Relaxed structures from a DFT study of NH3 adsorbed on Ir(111) precovered with 1.9 hfac per nm²

They can include metastable forms and reference structures, such as a clean host or a free molecule. Learned potentials proposed many of the starting structures, and made any amorphous part.

A slab (C15F18H6Ir150NO6), relaxed in rev-vdW-DF2 with the first 100 atoms held:
196
Lattice="13.643 0 0 -6.8215 11.8152 0 0 0 30" pbc="T T F"
Ir 1.364 0.788 6
Ir 4.093 0.788 6
Ir 6.821 0.788 6
Ir 9.55 0.788 6
Ir 12.279 0.788 6
Ir 0 3.151 6
Ir 2.729 3.151 6
Ir 5.457 3.151 6
Ir 8.186 3.151 6
Ir 10.914 3.151 6
Ir -1.364 5.514 6
Ir 1.364 5.514 6
Ir 4.093 5.514 6
Ir 6.822 5.514 6
Ir 9.55 5.514 6
Ir -2.729 7.877 6
Ir 0 7.877 6
Ir 2.729 7.877 6
Ir 5.457 7.877 6
Ir 8.186 7.877 6
Ir -4.093 10.24 6
Ir -1.364 10.24 6
Ir 1.364 10.24 6
Ir 4.093 10.24 6
Ir 6.822 10.24 6
Ir 0 0 8.228
Ir 2.729 0 8.228
Ir 5.457 0 8.228
Ir 8.186 0 8.228
Ir 10.914 0 8.228
Ir -1.364 2.363 8.228
Ir 1.364 2.363 8.228
Ir 4.093 2.363 8.228
Ir 6.822 2.363 8.228
Ir 9.55 2.363 8.228
Ir -2.729 4.726 8.228
Ir 0 4.726 8.228
Ir 2.729 4.726 8.228
Ir 5.457 4.726 8.228
Ir 8.186 4.726 8.228
Ir -4.093 7.089 8.228
Ir -1.364 7.089 8.228
Ir 1.364 7.089 8.228
Ir 4.093 7.089 8.228
Ir 6.821 7.089 8.228
Ir -5.457 9.452 8.228
Ir -2.729 9.452 8.228
Ir 0 9.452 8.228
Ir 2.729 9.452 8.228
Ir 5.457 9.452 8.228
Ir 0 1.575 10.456
Ir 2.729 1.575 10.456
Ir 5.457 1.575 10.456
Ir 8.186 1.575 10.456
Ir 10.914 1.575 10.456
Ir -1.364 3.938 10.456
Ir 1.364 3.938 10.456
Ir 4.093 3.938 10.456
Ir 6.822 3.938 10.456
Ir 9.55 3.938 10.456
Ir -2.729 6.301 10.456
Ir 0 6.301 10.456
Ir 2.729 6.301 10.456
Ir 5.457 6.301 10.456
Ir 8.186 6.301 10.456
Ir -4.093 8.665 10.456
Ir -1.364 8.665 10.456
Ir 1.364 8.665 10.456
Ir 4.093 8.665 10.456
Ir 6.821 8.665 10.456
Ir -5.457 11.027 10.456
Ir -2.729 11.027 10.456
Ir 0 11.027 10.456
Ir 2.729 11.027 10.456
Ir 5.457 11.027 10.456
Ir 1.364 0.788 12.684
Ir 4.093 0.788 12.684
Ir 6.821 0.788 12.684
Ir 9.55 0.788 12.684
Ir 12.279 0.788 12.684
Ir 0 3.151 12.684
Ir 2.729 3.151 12.684
Ir 5.457 3.151 12.684
Ir 8.186 3.151 12.684
Ir 10.914 3.151 12.684
Ir -1.364 5.514 12.684
Ir 1.364 5.514 12.684
Ir 4.093 5.514 12.684
Ir 6.822 5.514 12.684
Ir 9.55 5.514 12.684
Ir -2.729 7.877 12.684
Ir 0 7.877 12.684
Ir 2.729 7.877 12.684
Ir 5.457 7.877 12.684
Ir 8.186 7.877 12.684
Ir -4.093 10.24 12.684
Ir -1.364 10.24 12.684
Ir 1.364 10.24 12.684
Ir 4.093 10.24 12.684
Ir 6.822 10.24 12.684
Ir 2.72 0.003 14.926
Ir 1.366 2.365 14.932
Ir 4.08 2.36 14.917
Ir 6.833 2.359 14.884
Ir 9.556 2.355 14.901
Ir 12.271 2.354 14.902
Ir -0.008 4.726 14.891
Ir 2.706 4.731 14.924
Ir 5.455 4.724 14.89
Ir 8.197 4.731 14.924
Ir 10.895 4.721 14.918
Ir -1.361 7.08 14.897
Ir 1.354 7.091 14.931
Ir 4.077 7.084 14.887
Ir 6.826 7.094 14.909
Ir 9.54 7.099 14.92
Ir -2.737 9.443 14.9
Ir 0.006 9.449 14.919
Ir 5.463 9.441 14.905
Ir 8.185 9.442 14.904
Ir 2.725 9.458 14.941
Ir -6.801 11.803 14.902
Ir -1.363 11.813 14.882
Ir 1.388 11.812 14.915
Ir 4.096 11.814 14.902
Ir 5.479 11.019 17.047
Ir -0.025 1.565 17.055
Ir 5.467 1.58 17.067
Ir -1.394 3.937 17.052
Ir 1.341 3.936 17.088
Ir 6.773 3.942 17.05
Ir 4.112 3.953 17.07
Ir 9.534 3.964 17.113
Ir -2.711 6.327 17.067
Ir 5.423 6.292 17.057
Ir 8.192 6.301 17.113
Ir -1.378 8.661 17.071
Ir 1.336 8.672 17.137
Ir 4.122 8.652 17.055
Ir -2.674 11.03 17.056
Ir 2.721 11.026 17.135
Ir -5.451 11.053 17.107
Ir -0.016 11.056 17.069
Ir 2.746 1.587 17.172
Ir 8.17 1.589 17.154
Ir 10.94 1.571 17.177
Ir -0.013 6.268 17.214
Ir 2.737 6.336 17.191
Ir 6.794 8.647 17.188
Ir -4.077 8.704 17.198
O 8.964 3.58 19.014
C 8.846 2.2 19.085
O 1.011 4.259 19.057
C 0.736 5.613 19.122
C -4.809 9.314 19.115
O -5.06 10.674 19.064
C 10.276 1.65 19.24
O 7.981 6.256 19.176
O 1.529 8.687 19.209
O 3.119 11.068 19.223
N 2.657 1.594 19.305
C 2.121 6.349 19.26
C 7.439 8.603 19.25
H 2.315 0.672 19.624
H 2.031 2.344 19.633
C 10.507 0.296 19.662
H 3.589 1.752 19.702
H 10.887 2.374 19.794
C 7.494 7.248 19.769
C 2.024 7.698 19.796
H 2.781 5.721 19.875
H 6.798 9.241 19.866
F -1.411 5.168 20.106
F 6.724 2.514 20.172
F -2.712 9.79 20.179
C 7.912 1.867 20.265
C -0.238 5.811 20.303
C -3.849 9.068 20.295
F 7.652 0.543 20.361
F -3.509 7.766 20.423
F -0.514 7.119 20.527
F 5.339 10.704 20.67
C 11.511 0.058 20.814
F 12.44 1.039 20.879
F 5.776 6.149 20.96
F 3.9 8.388 21.018
C 6.91 6.874 21.153
C 2.602 8.03 21.19
F 8.482 2.249 21.438
F 0.298 5.313 21.447
F -4.438 9.443 21.466
F 7.776 6.12 21.846
F 1.953 9.047 21.767
F 6.597 7.956 21.885
F 10.845 0.031 21.988
F 2.572 6.969 22.017

A slab (C15F18H6Ir150NO6), relaxed in rev-vdW-DF2 with the first 100 atoms held:
196
Lattice="13.643 0 0 -6.8215 11.8152 0 0 0 30" pbc="T T F"
Ir 1.364 0.788 6
Ir 4.093 0.788 6
Ir 6.821 0.788 6
Ir 9.55 0.788 6
Ir 12.279 0.788 6
Ir 0 3.151 6
Ir 2.729 3.151 6
Ir 5.457 3.151 6
Ir 8.186 3.151 6
Ir 10.914 3.151 6
Ir -1.364 5.514 6
Ir 1.364 5.514 6
Ir 4.093 5.514 6
Ir 6.822 5.514 6
Ir 9.55 5.514 6
Ir -2.729 7.877 6
Ir 0 7.877 6
Ir 2.729 7.877 6
Ir 5.457 7.877 6
Ir 8.186 7.877 6
Ir -4.093 10.24 6
Ir -1.364 10.24 6
Ir 1.364 10.24 6
Ir 4.093 10.24 6
Ir 6.822 10.24 6
Ir 0 0 8.228
Ir 2.729 0 8.228
Ir 5.457 0 8.228
Ir 8.186 0 8.228
Ir 10.914 0 8.228
Ir -1.364 2.363 8.228
Ir 1.364 2.363 8.228
Ir 4.093 2.363 8.228
Ir 6.822 2.363 8.228
Ir 9.55 2.363 8.228
Ir -2.729 4.726 8.228
Ir 0 4.726 8.228
Ir 2.729 4.726 8.228
Ir 5.457 4.726 8.228
Ir 8.186 4.726 8.228
Ir -4.093 7.089 8.228
Ir -1.364 7.089 8.228
Ir 1.364 7.089 8.228
Ir 4.093 7.089 8.228
Ir 6.821 7.089 8.228
Ir -5.457 9.452 8.228
Ir -2.729 9.452 8.228
Ir 0 9.452 8.228
Ir 2.729 9.452 8.228
Ir 5.457 9.452 8.228
Ir 0 1.575 10.456
Ir 2.729 1.575 10.456
Ir 5.457 1.575 10.456
Ir 8.186 1.575 10.456
Ir 10.914 1.575 10.456
Ir -1.364 3.938 10.456
Ir 1.364 3.938 10.456
Ir 4.093 3.938 10.456
Ir 6.822 3.938 10.456
Ir 9.55 3.938 10.456
Ir -2.729 6.301 10.456
Ir 0 6.301 10.456
Ir 2.729 6.301 10.456
Ir 5.457 6.301 10.456
Ir 8.186 6.301 10.456
Ir -4.093 8.665 10.456
Ir -1.364 8.665 10.456
Ir 1.364 8.665 10.456
Ir 4.093 8.665 10.456
Ir 6.821 8.665 10.456
Ir -5.457 11.027 10.456
Ir -2.729 11.027 10.456
Ir 0 11.027 10.456
Ir 2.729 11.027 10.456
Ir 5.457 11.027 10.456
Ir 1.364 0.788 12.684
Ir 4.093 0.788 12.684
Ir 6.821 0.788 12.684
Ir 9.55 0.788 12.684
Ir 12.279 0.788 12.684
Ir 0 3.151 12.684
Ir 2.729 3.151 12.684
Ir 5.457 3.151 12.684
Ir 8.186 3.151 12.684
Ir 10.914 3.151 12.684
Ir -1.364 5.514 12.684
Ir 1.364 5.514 12.684
Ir 4.093 5.514 12.684
Ir 6.822 5.514 12.684
Ir 9.55 5.514 12.684
Ir -2.729 7.877 12.684
Ir 0 7.877 12.684
Ir 2.729 7.877 12.684
Ir 5.457 7.877 12.684
Ir 8.186 7.877 12.684
Ir -4.093 10.24 12.684
Ir -1.364 10.24 12.684
Ir 1.364 10.24 12.684
Ir 4.093 10.24 12.684
Ir 6.822 10.24 12.684
Ir 2.715 0.001 14.915
Ir 8.206 0.004 14.916
Ir 10.912 0 14.903
Ir 1.369 2.371 14.944
Ir 4.082 2.357 14.912
Ir 6.838 2.359 14.883
Ir 9.561 2.358 14.907
Ir 12.272 2.36 14.91
Ir 0.003 4.729 14.92
Ir 2.716 4.726 14.905
Ir 5.461 4.724 14.88
Ir 8.205 4.734 14.933
Ir 10.903 4.72 14.926
Ir -1.361 7.082 14.895
Ir 1.365 7.082 14.905
Ir 4.076 7.086 14.892
Ir 6.825 7.093 14.906
Ir 9.539 7.1 14.927
Ir -2.743 9.441 14.898
Ir 0.013 9.444 14.917
Ir 5.453 9.445 14.904
Ir 8.18 9.439 14.904
Ir 2.715 9.453 14.946
Ir -6.809 11.809 14.903
Ir -1.364 11.814 14.877
Ir 6.778 3.937 17.045
Ir 5.428 6.287 17.049
Ir -2.684 11.032 17.044
Ir 5.469 11.023 17.045
Ir -0.027 1.57 17.065
Ir 5.473 1.576 17.061
Ir 1.334 3.931 17.127
Ir 4.122 3.946 17.055
Ir -1.373 3.958 17.079
Ir 9.541 3.963 17.124
Ir -2.714 6.331 17.077
Ir 8.193 6.303 17.127
Ir 4.102 8.65 17.061
Ir -1.405 8.68 17.06
Ir 1.326 8.69 17.119
Ir 2.71 11.021 17.126
Ir -5.458 11.051 17.087
Ir -0.018 11.064 17.066
Ir 2.757 1.572 17.17
Ir 8.179 1.601 17.172
Ir 10.944 1.568 17.18
Ir -0.01 6.331 17.194
Ir 2.751 6.287 17.165
Ir 6.774 8.648 17.165
Ir -4.097 8.706 17.23
O 9.078 3.565 19.041
O -5.143 10.691 19.049
C 8.898 2.195 19.104
C 0.747 6.94 19.11
O 0.938 8.302 19.055
C -4.899 9.329 19.133
O 1.606 3.956 19.22
C 2.166 6.293 19.246
O 7.886 6.279 19.199
C 7.353 8.639 19.241
O 3.041 11.007 19.208
N 2.781 1.408 19.292
C 10.311 1.569 19.253
H 2.492 0.447 19.55
C 10.436 0.2 19.699
H 3.717 1.594 19.667
H 2.128 2.092 19.695
C 7.343 7.274 19.736
H 10.945 2.252 19.836
C 2.182 4.948 19.753
H 2.801 6.967 19.834
H 6.685 9.283 19.829
F 6.769 2.568 20.156
F -2.797 9.716 20.221
C 7.944 1.906 20.281
C -0.176 6.645 20.309
F -1.303 7.367 20.251
F 7.661 0.587 20.403
F -0.523 5.334 20.394
C -4.009 9.135 20.372
F 12.548 0.54 20.747
F 4.178 4.094 20.685
F -3.83 7.831 20.672
F 5.242 7.276 20.795
C 4.536 11.723 20.906
C 2.955 4.584 21.039
C 6.552 6.977 21.028
F 4.777 10.408 21.04
F 6.638 5.696 21.391
F 8.504 2.307 21.451
F 0.454 6.958 21.475
F -4.588 9.719 21.458
F 2.313 3.61 21.72
F 3.138 5.626 21.855
F 10.796 0.36 22.046
F 6.972 7.751 22.047

A slab (C15F18H6Ir150NO6), relaxed in rev-vdW-DF2 with the first 100 atoms held:
196
Lattice="13.643 0 0 -6.8215 11.8152 0 0 0 30" pbc="T T F"
Ir 1.364 0.788 6
Ir 4.093 0.788 6
Ir 6.821 0.788 6
Ir 9.55 0.788 6
Ir 12.279 0.788 6
Ir 0 3.151 6
Ir 2.729 3.151 6
Ir 5.457 3.151 6
Ir 8.186 3.151 6
Ir 10.914 3.151 6
Ir -1.364 5.514 6
Ir 1.364 5.514 6
Ir 4.093 5.514 6
Ir 6.822 5.514 6
Ir 9.55 5.514 6
Ir -2.729 7.877 6
Ir 0 7.877 6
Ir 2.729 7.877 6
Ir 5.457 7.877 6
Ir 8.186 7.877 6
Ir -4.093 10.24 6
Ir -1.364 10.24 6
Ir 1.364 10.24 6
Ir 4.093 10.24 6
Ir 6.822 10.24 6
Ir 0 0 8.228
Ir 2.729 0 8.228
Ir 5.457 0 8.228
Ir 8.186 0 8.228
Ir 10.914 0 8.228
Ir -1.364 2.363 8.228
Ir 1.364 2.363 8.228
Ir 4.093 2.363 8.228
Ir 6.822 2.363 8.228
Ir 9.55 2.363 8.228
Ir -2.729 4.726 8.228
Ir 0 4.726 8.228
Ir 2.729 4.726 8.228
Ir 5.457 4.726 8.228
Ir 8.186 4.726 8.228
Ir -4.093 7.089 8.228
Ir -1.364 7.089 8.228
Ir 1.364 7.089 8.228
Ir 4.093 7.089 8.228
Ir 6.821 7.089 8.228
Ir -5.457 9.452 8.228
Ir -2.729 9.452 8.228
Ir 0 9.452 8.228
Ir 2.729 9.452 8.228
Ir 5.457 9.452 8.228
Ir 0 1.575 10.456
Ir 2.729 1.575 10.456
Ir 5.457 1.575 10.456
Ir 8.186 1.575 10.456
Ir 10.914 1.575 10.456
Ir -1.364 3.938 10.456
Ir 1.364 3.938 10.456
Ir 4.093 3.938 10.456
Ir 6.822 3.938 10.456
Ir 9.55 3.938 10.456
Ir -2.729 6.301 10.456
Ir 0 6.301 10.456
Ir 2.729 6.301 10.456
Ir 5.457 6.301 10.456
Ir 8.186 6.301 10.456
Ir -4.093 8.665 10.456
Ir -1.364 8.665 10.456
Ir 1.364 8.665 10.456
Ir 4.093 8.665 10.456
Ir 6.821 8.665 10.456
Ir -5.457 11.027 10.456
Ir -2.729 11.027 10.456
Ir 0 11.027 10.456
Ir 2.729 11.027 10.456
Ir 5.457 11.027 10.456
Ir 1.364 0.788 12.684
Ir 4.093 0.788 12.684
Ir 6.821 0.788 12.684
Ir 9.55 0.788 12.684
Ir 12.279 0.788 12.684
Ir 0 3.151 12.684
Ir 2.729 3.151 12.684
Ir 5.457 3.151 12.684
Ir 8.186 3.151 12.684
Ir 10.914 3.151 12.684
Ir -1.364 5.514 12.684
Ir 1.364 5.514 12.684
Ir 4.093 5.514 12.684
Ir 6.822 5.514 12.684
Ir 9.55 5.514 12.684
Ir -2.729 7.877 12.684
Ir 0 7.877 12.684
Ir 2.729 7.877 12.684
Ir 5.457 7.877 12.684
Ir 8.186 7.877 12.684
Ir -4.093 10.24 12.684
Ir -1.364 10.24 12.684
Ir 1.364 10.24 12.684
Ir 4.093 10.24 12.684
Ir 6.822 10.24 12.684
Ir 5.46 0.006 14.897
Ir 8.172 0.008 14.912
Ir 10.919 0 14.888
Ir -1.363 2.361 14.887
Ir 1.369 2.375 14.895
Ir 4.104 2.378 14.925
Ir 6.815 2.361 14.91
Ir 9.537 2.356 14.899
Ir 0.017 4.735 14.914
Ir 2.731 4.733 14.909
Ir 8.17 4.728 14.932
Ir 10.913 4.719 14.883
Ir -1.352 7.081 14.907
Ir 1.369 7.083 14.898
Ir 4.103 7.074 14.926
Ir 6.826 7.084 14.919
Ir 9.539 7.094 14.901
Ir -2.748 9.443 14.906
Ir 5.476 9.441 14.904
Ir 0.001 9.467 14.903
Ir 2.738 9.455 14.881
Ir -6.81 11.808 14.916
Ir -4.105 11.813 14.894
Ir 5.459 4.721 14.974
Ir 8.175 9.445 14.95
Ir 2.715 1.553 17.043
Ir -1.365 8.665 17.047
Ir 1.381 8.688 17.042
Ir -2.735 11.024 17.04
Ir 5.442 1.534 17.149
Ir -0.019 1.59 17.073
Ir 10.926 1.568 17.076
Ir -1.355 3.92 17.071
Ir 4.085 3.888 17.113
Ir 9.606 3.935 17.06
Ir 6.871 3.952 17.113
Ir -2.716 6.28 17.051
Ir -0.033 6.301 17.123
Ir 2.701 6.335 17.143
Ir 5.411 6.32 17.097
Ir -4.069 8.686 17.12
Ir 4.068 8.714 17.063
Ir 0.021 10.999 17.125
Ir 2.743 11.047 17.07
Ir 5.439 11.036 17.075
Ir 8.2 1.591 17.186
Ir 1.374 3.922 17.192
Ir 8.234 6.3 17.161
Ir 6.771 8.642 17.233
Ir -5.477 11.045 17.177
O 7.265 3.558 19.048
O 5.531 6.759 19.034
C 7.448 2.188 19.107
O 3.554 3.75 19.053
C 2.278 4.282 19.112
C 6.035 1.559 19.233
C 2.44 5.823 19.226
O 0.153 6.605 19.201
C 6.613 7.622 19.154
O -4.034 8.436 19.233
O -0.312 11.001 19.208
C 7.872 6.744 19.258
N -5.346 11.145 19.299
H 1.985 0.166 19.599
C 9.136 7.316 19.625
C 5.919 0.192 19.686
C 1.313 6.606 19.688
H -4.855 10.313 19.654
H -6.278 11.171 19.724
H 5.375 2.245 19.782
H 7.656 5.797 19.774
H 3.365 6.056 19.773
F 1.502 2.27 20.188
F 9.576 2.522 20.167
F 5.38 9.402 20.228
C 8.391 1.888 20.29
C 1.558 3.629 20.308
F 8.644 0.564 20.426
C 6.316 8.445 20.43
F 0.291 4.067 20.46
F -2.358 6.92 20.596
F 9.854 5.271 20.653
C -3.658 6.61 20.707
F 2.629 8.285 20.735
F 3.922 0.685 20.91
C 1.512 7.54 20.906
F 7.426 9.076 20.919
F -2.237 10.42 20.879
C -1.804 11.692 20.902
F 0.471 8.366 21.074
F 5.872 7.644 21.42
F 7.827 2.309 21.453
F 2.221 3.886 21.461
F 9.552 7.026 21.924
F 5.692 0.084 22.048
F 1.667 6.804 22.029
